Relaxed structures from a DFT study of Hf on Ge's site at the 90° Shockley partial in Ge (Fd-3m)

They can include metastable forms and reference structures, such as a clean host or a free molecule. Learned potentials proposed many of the starting structures, and made any amorphous part.

The defect in the dipole's cell (Ge575Hf), relaxed in r2SCAN:
576
Lattice="19.6782 -19.7375 0.0104 21.9969 19.7375 -0.0297 0 0 16.0607" pbc="T T T"
Ge 20.52 -16.856 0.01
Ge 22.798 -16.017 0.011
Ge 15.743 -13.563 0.01
Ge 22.702 -13.559 0.008
Ge 18.061 -12.736 0.012
Ge 24.979 -12.692 0.006
Ge 11 -10.272 0.006
Ge 18.026 -10.267 0.009
Ge 24.949 -10.25 0.003
Ge 20.347 -9.449 0.007
Ge 20.372 -6.986 0.008
Ge 27.267 -6.994 -0.005
Ge 15.732 -6.156 0.001
Ge 22.696 -6.164 0.003
Ge 29.574 -6.192 0.017
Ge 8.611 -6.142 0.008
Ge 15.832 -3.687 0.002
Ge 22.796 -3.703 0.004
Ge 29.607 -3.747 0.026
Ge 3.832 -2.878 0.019
Ge 18.203 -2.877 0.001
Ge 25.126 -2.882 -0.006
Ge 18.516 -0.425 0.009
Ge 1.137 0.414 0.026
Ge 20.849 0.418 -0.011
Ge 7.678 2.919 -0.006
Ge 21.145 2.871 0.001
Ge 14.357 3.022 0.017
Ge 23.491 3.701 0
Ge 16.659 3.768 0.004
Ge 30.651 6.08 0.021
Ge 16.72 6.204 0.006
Ge 23.606 6.163 -0.001
Ge 19.025 7.009 -0.001
Ge 25.949 6.972 0.001
Ge 32.995 6.969 -0.011
Ge 25.982 9.441 -0.003
Ge 12.16 9.46 -0.014
Ge 19.047 9.456 0.001
Ge 14.459 10.258 0.023
Ge 21.351 10.281 -0.007
Ge 28.315 10.258 0.009
Ge 21.316 12.738 -0.011
Ge 28.29 12.737 -0.006
Ge 16.718 13.513 -0.015
Ge 23.621 13.562 -0.013
Ge 23.527 16.022 -0.016
Ge 18.904 16.819 -0.021
Ge 3.501 -0.414 0.079
Ge 7.953 0.45 0.071
Ge 30.578 3.567 0.051
Ge 14.432 12.691 0.058
Ge 31.919 -2.98 0.151
Ge 13.924 0.644 0.275
Ge 32.471 -0.634 0.686
Ge 11.605 0.651 1.304
Ge 34.805 -0.6 1.718
Ge 11.045 3.003 1.841
Ge 12.197 -6.081 1.943
Ge 12.233 -3.576 1.875
Ge 24.329 0.404 1.939
Ge 8.72 7.07 1.937
Ge 17.068 -16.856 2.016
Ge 19.358 -16.015 2.021
Ge 19.243 -13.558 2.017
Ge 26.129 -13.525 1.998
Ge 14.526 -12.759 2.018
Ge 21.543 -12.732 2.014
Ge 14.521 -10.272 2.01
Ge 21.503 -10.276 2.011
Ge 28.378 -10.246 1.982
Ge 30.692 -9.491 2.002
Ge 9.835 -9.431 2.026
Ge 16.855 -9.447 2.019
Ge 23.805 -9.443 2.012
Ge 30.682 -7.073 2.009
Ge 16.88 -6.971 2.022
Ge 23.825 -6.994 2.011
Ge 9.842 -6.923 2.012
Ge 19.223 -6.163 2.017
Ge 26.133 -6.182 2.004
Ge 5.035 -3.689 2.033
Ge 19.324 -3.698 2.021
Ge 26.211 -3.735 2.006
Ge 35.214 -3.001 2.009
Ge 21.671 -2.874 2.01
Ge 28.517 -2.945 2.042
Ge 7.356 -2.826 2.042
Ge 14.677 -2.815 1.987
Ge 28.736 -0.499 1.962
Ge 21.958 -0.419 1.991
Ge 17.488 0.425 2.039
Ge 39.379 0.416 1.977
Ge 4.274 2.887 2.013
Ge 17.715 2.883 2.016
Ge 24.646 2.858 1.996
Hf 34.123 3.472 1.975
Ge 27.038 3.642 1.992
Ge 20.036 3.707 2.011
Ge 6.516 3.77 1.979
Ge 13.273 3.901 1.998
Ge 27.124 6.124 1.998
Ge 34.177 6.135 1.997
Ge 20.144 6.164 2.007
Ge 13.3 6.306 2.011
Ge 29.487 6.919 2.039
Ge 15.609 7.038 2.014
Ge 22.464 6.994 2.005
Ge 29.506 9.425 2.015
Ge 15.612 9.465 2.026
Ge 22.499 9.456 2.004
Ge 17.904 10.283 2.008
Ge 24.821 10.278 2.002
Ge 17.865 12.727 2.005
Ge 24.796 12.745 1.999
Ge 20.154 13.552 1.999
Ge 27.116 13.579 2.002
Ge 20.058 16.001 1.99
Ge 22.335 16.845 1.99
Ge 22.027 19.307 1.998
Ge 32.969 -6.275 2.103
Ge 15.175 -0.383 2.085
Ge 4.675 0.435 2.086
Ge 31.579 2.639 2.131
Ge 32.952 -3.851 2.162
Ge 7.088 -0.355 2.196
Ge 31.004 0.274 2.411
Ge 11.741 -0.356 3.607
Ge 35.791 0.355 3.843
Ge 11.13 -2.764 3.91
Ge 38.198 -0.441 3.932
Ge 27.636 0.371 3.949
Ge 9.891 3.857 3.861
Ge 9.876 6.28 3.921
Ge 20.528 -16.851 4.031
Ge 22.803 -16.009 4.03
Ge 15.739 -13.575 4.02
Ge 22.697 -13.559 4.023
Ge 18.059 -12.745 4.023
Ge 24.983 -12.728 4.016
Ge 10.998 -10.279 4.039
Ge 18.027 -10.278 4.021
Ge 24.94 -10.285 4.015
Ge 20.347 -9.458 4.02
Ge 27.232 -9.468 3.998
Ge 13.336 -9.425 4.01
Ge 20.374 -6.997 4.019
Ge 27.229 -7.042 4.01
Ge 13.351 -6.921 3.986
Ge 29.539 -6.311 4.014
Ge 22.693 -6.168 4.018
Ge 8.681 -6.053 4.031
Ge 15.713 -6.128 4.027
Ge 29.559 -3.908 4.029
Ge 36.332 -3.765 4.037
Ge 22.791 -3.712 4.015
Ge 15.786 -3.646 4.035
Ge 8.67 -3.532 4.023
Ge 3.802 -2.888 4.03
Ge 18.18 -2.862 4.03
Ge 25.111 -2.891 4.011
Ge 3.482 -0.424 4.035
Ge 25.327 -0.433 3.991
Ge 1.156 0.423 4.009
Ge 20.867 0.416 4.035
Ge 35.592 2.831 4.049
Ge 14.293 2.91 3.981
Ge 21.158 2.872 4.016
Ge 7.626 3.018 4.013
Ge 16.604 3.714 4.018
Ge 23.505 3.698 4.005
Ge 37.887 3.694 4.018
Ge 16.698 6.168 4.02
Ge 23.618 6.165 4.007
Ge 19.007 6.986 4.013
Ge 25.964 6.978 4.003
Ge 32.991 6.957 4.016
Ge 12.162 7.075 4.015
Ge 19.036 9.437 4.01
Ge 12.154 9.494 4.022
Ge 26.001 9.458 4.004
Ge 14.467 10.248 4.041
Ge 21.34 10.269 4.011
Ge 28.34 10.293 4.013
Ge 21.307 12.726 4.008
Ge 28.338 12.79 4.005
Ge 16.718 13.528 4.021
Ge 23.61 13.552 4.004
Ge 23.506 16.009 3.998
Ge 18.905 16.843 3.996
Ge 18.495 -0.408 4.087
Ge 14.034 0.448 4.064
Ge 28.114 2.808 4.057
Ge 30.642 6.067 4.074
Ge 14.449 12.67 4.075
Ge 31.789 -3.011 4.186
Ge 30.546 3.552 4.154
Ge 8.053 0.629 4.299
Ge 31.212 -0.666 4.726
Ge 10.362 0.642 5.342
Ge 28.897 -0.653 5.756
Ge 34.885 -0.454 5.948
Ge 39.365 0.409 5.942
Ge 10.925 2.984 5.869
Ge 19.358 -16.022 6.046
Ge 19.234 -13.564 6.036
Ge 26.127 -13.509 6.039
Ge 14.557 -12.74 6.027
Ge 21.537 -12.739 6.033
Ge 14.529 -10.261 6.014
Ge 21.495 -10.283 6.031
Ge 28.386 -10.257 6.001
Ge 23.798 -9.458 6.023
Ge 30.685 -9.46 6.038
Ge 9.831 -9.432 6.045
Ge 16.862 -9.446 6.026
Ge 16.889 -6.976 6.023
Ge 23.813 -7.011 6.026
Ge 30.678 -7.04 6.046
Ge 9.84 -6.929 6.038
Ge 19.23 -6.167 6.026
Ge 26.118 -6.208 6.019
Ge 12.191 -6.089 6.011
Ge 26.171 -3.773 6.023
Ge 5.018 -3.711 6.027
Ge 19.336 -3.706 6.025
Ge 12.22 -3.586 5.985
Ge 28.473 -3.03 6.011
Ge 21.682 -2.875 6.025
Ge 35.167 -2.922 6.025
Ge 7.318 -2.822 6.019
Ge 21.972 -0.423 6.038
Ge 24.303 0.419 6.021
Ge 4.279 2.9 6.028
Ge 17.701 2.875 6.029
Ge 24.612 2.872 6.031
Ge 13.233 3.746 5.997
Ge 20.032 3.699 6.021
Ge 26.977 3.685 6.037
Ge 34.318 3.671 6.043
Ge 6.527 3.794 6.042
Ge 13.268 6.191 6.006
Ge 20.141 6.161 6.02
Ge 27.105 6.154 6.024
Ge 34.23 6.15 6.012
Ge 8.736 7.048 5.956
Ge 15.574 6.993 6.029
Ge 22.465 6.984 6.016
Ge 29.465 6.955 6.049
Ge 15.594 9.433 6.045
Ge 22.498 9.446 6.016
Ge 29.496 9.447 6.029
Ge 17.895 10.251 6.019
Ge 24.821 10.264 6.014
Ge 17.869 12.694 6.014
Ge 24.79 12.731 6.009
Ge 20.149 13.556 6.012
Ge 27.108 13.56 6.011
Ge 20.061 16.013 6.009
Ge 22.343 16.85 6.007
Ge 22.049 19.316 5.982
Ge 17.068 -16.862 6.054
Ge 32.977 -6.267 6.089
Ge 32.95 -3.847 6.142
Ge 14.631 -2.813 6.068
Ge 6.807 -0.383 6.128
Ge 4.505 0.432 6.067
Ge 17.316 0.431 6.097
Ge 31.982 2.801 6.127
Ge 14.891 -0.345 6.203
Ge 32.605 0.389 6.422
Ge 10.231 -0.388 7.619
Ge 10.851 -2.801 7.916
Ge 27.936 0.342 7.856
Ge 36.038 0.381 7.918
Ge 9.895 3.845 7.91
Ge 22.804 -16.015 8.047
Ge 15.739 -13.563 8.042
Ge 22.703 -13.558 8.04
Ge 18.059 -12.736 8.044
Ge 24.98 -12.691 8.037
Ge 11.007 -10.294 8.048
Ge 18.023 -10.269 8.04
Ge 24.95 -10.249 8.034
Ge 13.345 -9.455 8.025
Ge 20.345 -9.449 8.038
Ge 27.251 -9.432 8.009
Ge 13.376 -6.966 8.001
Ge 20.373 -6.987 8.039
Ge 27.268 -6.993 8.026
Ge 15.73 -6.159 8.033
Ge 22.697 -6.164 8.035
Ge 29.575 -6.192 8.049
Ge 8.61 -6.14 8.042
Ge 36.321 -3.794 8.008
Ge 8.528 -3.665 8.029
Ge 15.83 -3.689 8.034
Ge 22.799 -3.702 8.037
Ge 3.832 -2.878 8.05
Ge 18.201 -2.879 8.034
Ge 25.13 -2.879 8.028
Ge 18.514 -0.426 8.042
Ge 25.51 -0.434 7.962
Ge 38.344 -0.435 7.98
Ge 20.846 0.418 8.023
Ge 28.201 2.811 7.988
Ge 35.529 2.819 8.045
Ge 7.681 2.919 8.023
Ge 21.14 2.871 8.036
Ge 14.356 3.022 8.046
Ge 23.485 3.702 8.037
Ge 37.835 3.708 8.024
Ge 16.658 3.768 8.034
Ge 30.649 6.086 8.044
Ge 16.72 6.204 8.036
Ge 23.606 6.163 8.031
Ge 9.869 6.266 7.965
Ge 32.998 6.936 8.02
Ge 12.166 7.04 8.009
Ge 19.025 7.009 8.028
Ge 25.949 6.974 8.033
Ge 25.981 9.443 8.029
Ge 12.16 9.46 8.017
Ge 19.046 9.457 8.03
Ge 21.35 10.282 8.022
Ge 28.315 10.257 8.039
Ge 21.315 12.739 8.02
Ge 28.29 12.736 8.025
Ge 16.72 13.509 8.013
Ge 23.62 13.563 8.018
Ge 23.526 16.023 8.016
Ge 18.894 16.835 8.011
Ge 20.528 -16.855 8.052
Ge 29.606 -3.747 8.057
Ge 3.502 -0.414 8.112
Ge 1.138 0.414 8.061
Ge 7.954 0.451 8.101
Ge 30.618 3.582 8.067
Ge 14.459 10.258 8.053
Ge 14.433 12.69 8.088
Ge 31.917 -2.984 8.182
Ge 13.923 0.644 8.305
Ge 32.48 -0.641 8.705
Ge 11.605 0.651 9.334
Ge 34.792 -0.629 9.747
Ge 12.232 -3.577 9.905
Ge 11.045 3.004 9.871
Ge 19.241 -13.556 10.048
Ge 26.131 -13.524 10.029
Ge 14.508 -12.797 10.049
Ge 21.543 -12.73 10.045
Ge 14.502 -10.299 10.041
Ge 21.505 -10.273 10.042
Ge 28.38 -10.246 10.013
Ge 16.841 -9.464 10.05
Ge 30.692 -9.492 10.033
Ge 23.808 -9.438 10.043
Ge 30.683 -7.074 10.04
Ge 23.833 -6.986 10.042
Ge 9.843 -6.926 10.043
Ge 19.218 -6.17 10.048
Ge 26.143 -6.168 10.034
Ge 12.196 -6.082 9.973
Ge 26.232 -3.715 10.037
Ge 35.219 -3.018 10.036
Ge 21.671 -2.875 10.041
Ge 14.675 -2.815 10.018
Ge 21.96 -0.42 10.022
Ge 28.802 -0.449 9.993
Ge 24.332 0.406 9.97
Ge 39.37 0.419 10.012
Ge 4.284 2.887 10.043
Ge 17.711 2.883 10.047
Ge 24.651 2.859 10.027
Ge 34.169 3.532 10.031
Ge 27.048 3.643 10.022
Ge 20.03 3.709 10.043
Ge 6.523 3.772 10.009
Ge 13.273 3.901 10.028
Ge 27.127 6.126 10.028
Ge 34.16 6.055 10.025
Ge 20.142 6.166 10.038
Ge 13.3 6.306 10.041
Ge 15.609 7.037 10.045
Ge 22.463 6.996 10.036
Ge 8.721 7.071 9.968
Ge 29.507 9.424 10.045
Ge 22.498 9.457 10.033
Ge 17.904 10.282 10.037
Ge 24.82 10.279 10.032
Ge 17.866 12.724 10.034
Ge 24.796 12.746 10.029
Ge 20.153 13.556 10.028
Ge 27.116 13.578 10.032
Ge 20.052 16.007 10.019
Ge 22.332 16.846 10.02
Ge 22.021 19.309 10.029
Ge 17.053 -16.854 10.051
Ge 19.35 -16.014 10.052
Ge 9.838 -9.437 10.057
Ge 16.873 -6.984 10.052
Ge 32.97 -6.277 10.133
Ge 5.036 -3.69 10.062
Ge 19.322 -3.702 10.052
Ge 28.545 -2.912 10.074
Ge 7.356 -2.824 10.072
Ge 15.174 -0.384 10.115
Ge 4.679 0.435 10.116
Ge 17.486 0.426 10.07
Ge 31.705 2.762 10.146
Ge 29.491 6.919 10.069
Ge 15.612 9.464 10.056
Ge 32.953 -3.854 10.192
Ge 7.091 -0.354 10.226
Ge 31.098 0.353 10.444
Ge 11.74 -0.356 11.637
Ge 11.129 -2.764 11.94
Ge 35.759 0.35 11.851
Ge 9.893 3.857 11.893
Ge 20.539 -16.851 12.049
Ge 24.984 -12.725 12.046
Ge 24.942 -10.282 12.045
Ge 20.345 -9.46 12.049
Ge 27.234 -9.464 12.028
Ge 13.335 -9.429 12.04
Ge 20.375 -6.998 12.049
Ge 27.234 -7.037 12.04
Ge 13.35 -6.924 12.015
Ge 29.543 -6.305 12.043
Ge 22.695 -6.166 12.047
Ge 22.797 -3.709 12.044
Ge 25.119 -2.885 12.039
Ge 25.343 -0.428 12.016
Ge 38.178 -0.44 11.962
Ge 1.161 0.423 12.034
Ge 27.658 0.381 11.971
Ge 35.491 2.822 12.001
Ge 14.292 2.91 12.012
Ge 21.155 2.872 12.043
Ge 7.629 3.018 12.045
Ge 16.602 3.714 12.05
Ge 23.502 3.699 12.031
Ge 37.819 3.683 12.02
Ge 23.619 6.166 12.036
Ge 9.876 6.279 11.952
Ge 33 6.922 12.048
Ge 19.006 6.986 12.044
Ge 25.965 6.979 12.033
Ge 12.162 7.075 12.045
Ge 19.035 9.438 12.042
Ge 26.001 9.459 12.034
Ge 21.339 10.27 12.041
Ge 28.34 10.292 12.044
Ge 21.307 12.726 12.035
Ge 28.338 12.79 12.035
Ge 23.609 13.552 12.034
Ge 23.506 16.008 12.026
Ge 18.901 16.846 12.026
Ge 22.811 -16.007 12.055
Ge 15.732 -13.584 12.051
Ge 22.699 -13.557 12.052
Ge 18.053 -12.751 12.053
Ge 11.006 -10.303 12.059
Ge 18.023 -10.283 12.051
Ge 8.68 -6.051 12.059
Ge 15.712 -6.13 12.057
Ge 29.568 -3.9 12.058
Ge 36.335 -3.776 12.067
Ge 15.785 -3.648 12.064
Ge 8.669 -3.531 12.052
Ge 3.803 -2.889 12.059
Ge 18.178 -2.863 12.06
Ge 3.485 -0.425 12.063
Ge 18.494 -0.409 12.117
Ge 14.033 0.448 12.094
Ge 20.865 0.417 12.064
Ge 28.16 2.812 12.069
Ge 30.644 6.078 12.113
Ge 16.697 6.168 12.051
Ge 12.154 9.493 12.052
Ge 14.467 10.247 12.071
Ge 14.448 12.668 12.105
Ge 16.719 13.521 12.052
Ge 31.796 -3.002 12.214
Ge 30.61 3.574 12.188
Ge 8.054 0.629 12.33
Ge 31.232 -0.649 12.752
Ge 10.362 0.642 13.373
Ge 28.909 -0.646 13.783
Ge 10.925 2.983 13.901
Ge 17.073 -16.864 14.037
Ge 14.529 -10.262 14.044
Ge 28.386 -10.258 14.031
Ge 26.12 -6.205 14.048
Ge 12.191 -6.089 14.039
Ge 12.219 -3.586 14.014
Ge 28.48 -3.024 14.039
Ge 7.318 -2.822 14.049
Ge 34.878 -0.475 13.964
Ge 24.306 0.42 14.042
Ge 39.369 0.406 13.961
Ge 24.617 2.873 14.048
Ge 13.233 3.746 14.029
Ge 20.032 3.699 14.05
Ge 26.986 3.684 14.043
Ge 13.268 6.191 14.037
Ge 8.735 7.048 13.986
Ge 22.466 6.983 14.046
Ge 22.498 9.446 14.045
Ge 24.821 10.264 14.044
Ge 17.868 12.693 14.047
Ge 24.79 12.731 14.039
Ge 20.15 13.552 14.041
Ge 27.108 13.56 14.04
Ge 20.064 16.007 14.033
Ge 22.345 16.848 14.035
Ge 22.052 19.315 14.004
Ge 19.361 -16.023 14.051
Ge 19.235 -13.564 14.062
Ge 26.127 -13.51 14.068
Ge 14.558 -12.74 14.058
Ge 21.537 -12.739 14.061
Ge 21.496 -10.283 14.06
Ge 23.799 -9.456 14.052
Ge 30.684 -9.461 14.068
Ge 9.832 -9.432 14.06
Ge 16.862 -9.446 14.056
Ge 16.89 -6.977 14.052
Ge 23.815 -7.009 14.055
Ge 30.677 -7.042 14.075
Ge 9.84 -6.929 14.06
Ge 32.975 -6.27 14.118
Ge 19.231 -6.167 14.055
Ge 26.177 -3.769 14.051
Ge 5.018 -3.712 14.056
Ge 19.337 -3.705 14.053
Ge 21.683 -2.875 14.052
Ge 35.166 -2.935 14.05
Ge 14.63 -2.813 14.098
Ge 21.974 -0.422 14.063
Ge 4.506 0.432 14.095
Ge 17.316 0.431 14.126
Ge 4.28 2.9 14.056
Ge 17.701 2.875 14.059
Ge 34.334 3.664 14.055
Ge 6.528 3.794 14.072
Ge 34.234 6.145 14.053
Ge 20.141 6.161 14.05
Ge 27.108 6.154 14.052
Ge 15.574 6.993 14.06
Ge 29.467 6.956 14.089
Ge 15.594 9.433 14.076
Ge 29.497 9.448 14.06
Ge 17.895 10.251 14.051
Ge 32.947 -3.85 14.172
Ge 6.808 -0.384 14.158
Ge 14.891 -0.345 14.233
Ge 31.993 2.807 14.184
Ge 32.61 0.391 14.468
Ge 10.231 -0.389 15.651
Ge 10.851 -2.802 15.946
Ge 27.923 0.336 15.881
Ge 36.074 0.335 15.91
Ge 9.893 3.844 15.942
Ge 27.25 -9.433 16.038
Ge 13.377 -6.962 16.03
Ge 36.32 -3.788 16.043
Ge 38.372 -0.457 16.003
Ge 25.502 -0.436 15.987
Ge 28.172 2.807 16.006
Ge 35.643 2.765 15.999
Ge 37.9 3.707 16.018
Ge 9.868 6.266 15.996
Ge 12.166 7.04 16.039
Ge 13.346 -9.45 16.053
Ge 8.528 -3.666 16.058
